First-principles data

W8O25 (P-4), (111) facet by r2SCAN => surface energy per unit area 0.68 J/m2
MgSr2GeO5 (Ima2), (211) facet by r2SCAN (remark: may be polar) => surface energy per unit area 1.11 J/m2
Pt7Ge (I-42m), (100) facet by r2SCAN => surface energy per unit area 1.62 J/m2
Ga5CoU (P4/mmm), (100) facet by r2SCAN => surface energy per unit area 1.46 J/m2
La2Zr2O7 (Fd-3m), (331) surface by r2SCAN => surface energy per unit area 1.24 J/m2
GaTeI (P21/c) by r2SCAN+D4 => mean atomic volume 35.6 A^3/atom
MnMgO3 (R-3), ion: O, by: vacancy, directions: 1 by HSE06 (on a learned potential's structures, which DFT didn't relax again where its forces were small, with any size correction from that potential's own relaxations, and in HSE06's lattice) => O vacancy migration barrier along the lowest-energy path (HSE06) 1.38 eV
RhPtP (F-43m), (110) surface by r2SCAN => work function 5.02 eV
Mg2SnSe4 (P2/m) by r2SCAN+rVV10 => calculated Eg 0.56 eV
spinel zinc aluminum sulfide, P incorporated on the S sublattice by r2SCAN, against HSE06's band edges => acceptor energy level EA measured from the top of the valence band 1.38 eV, min(ET − EV, EC − ET) for the deepest defect level 1.38 eV, acceptor-related emission peak energy 1.54 eV, classical carrier capture barrier ΔEb 1.15 eV
Hf4As8O27 (P1) by r2SCAN => mean atomic volume 15.8 A^3/atom
GeSi3C4 (Pmn21), (010) surface by r2SCAN+rVV10 => surface energy per unit area 2.62 J/m2
In2Mo2C (P63/mmc) by r2SCAN => theoretical density 8.68 g cm⁻³, E_hull (compound itself excluded from the hull) 54 meV per atom, atomisation energy per atom 4.78 eV per atom, density of states at the Fermi level 0.38 per eV per atom
Bi2Na3O6 (P2/c) by r2SCAN => modulus of elasticity in shear 27 GPa, tensile modulus 71 GPa
V3Ta2O12 (Pbcn) by r2SCAN (remark: the magnetic order is undecided) => magnetization M 0.06 μB/atom
rhombohedral perovskite lanthanum gallium oxide, neutral vacancy on the O sublattice by r2SCAN+U with the RPA's correction => RPA-corrected E_vac (most electronegative element) 5.85 eV
Ti16GdNaGe14O48 (R3) by r2SCAN+U+rVV10 => formation energy per atom -2.54 eV per atom
orthorhombic Ba2SiO4 (Pnma), interstitial H by r2SCAN, against HSE06's band edges => donor level below the CBM 2.18 eV, acceptor energy level EA measured from the top of the valence band 4.24 eV, min(ET − EV, EC − ET) for the deepest defect level 2.18 eV, E_f(H_i⁺) at the VBM referenced to H2(g) -1.97 eV
SnGe25Si14 (P-4), (101) facet by r2SCAN => surface energy per unit area 1.25 J/m2
Be4GeAs4 (P-43m), (221) facet by r2SCAN (remark: perhaps lowered by a distortion) => surface energy per unit area 0.59 J/m2
fcc elemental cerium, (100) facet by r2SCAN => work function 3.20 eV [experiment: Ce (fcc, Fm-3m): work function = 2.84 eV]
Pd4Pt2SnSi2 (Pm) by r2SCAN => theoretical density 11.96 g cm⁻³, atomisation energy per atom 5.14 eV per atom, density of states at the Fermi level 0.19 per eV per atom
Ta4Zr4Ca2C9 (R-3m) by r2SCAN => formation energy per atom -0.73 eV per atom
RbKAgSeCl (P4/nmm) by r2SCAN+rVV10 => mean atomic volume 29.6 A^3/atom